| Compound | Space group | System | measured | Theory | Theoretical direct gap Eg,dir [eV] |
|---|---|---|---|---|---|
| Ga2PAs | P3m1 | - | GaP0.5As0.5 (alloy, F-43m): smallest direct gap = 2.04 eV (polycrystal, 1e+17 carriers per cm³, 300 K, electroreflectance) | HSE06@PBE | 1.623 |
| HfZrSe4 | P-4m2 | - | - | GW (G0W0@PBE) | 0.787 |
| Al2PAs | P3m1 | shear strain of +1.2% between the [0001] and [1-100] directions | - | PBEsol+D3(BJ)-ATM | 1.871 |
| Sc3C2Cl | P-3m1 | - | - | GW (G0W0@PBE) | 0.946 |